When Fr₅NpO₆ (space group C2/m) is calculated with r²SCAN+rVV10, the splitting of the top two valence bands is 0.02 eV.
We ran DFT (r2SCAN) on tristrontium silicate (Sr₃SiO₅) (space group I4/mcm) and found that its splitting of the top two valence bands is 0.00 eV.
We ran r²SCAN+rVV10 on NaSn₂Cl₅ (space group Pnnm) and found that its splitting of the top two valence bands is 0.10 eV.
When (C₂H₁₀N₂)Br₂ (space group C2/m) is calculated with r²SCAN+rVV10, the splitting of the top two valence bands is 0.00 eV.